First-principles data

| formula | system | theory | remark | change in adsorption energy from the clean surface (positive if weaker) [eV] |
|---|---|---|---|---|
| N$_{2}$ on ruthenium(0001) with a chd precoverage of 1.9 per nm² | 1.59 nm² cell, chd: 1,3-cyclohexadiene | rev-vdW-DF2 | this method missed its lab check on clean surfaces; the clean surface's cell may differ in width | -0.05 |